ZnSn$_{2}$GeO$_{4}$ in Cm, no. 8; DFT (PBE); volume: 17 Å^3/atom